Task: estimate the PBE result for GeN₂Zn (R3m) (with the lattice vectors of ZnSiN₂).
Answer: minimum optical phonon frequency ω_min at the Γ point (imaginary modes negative) 108.6 cm-1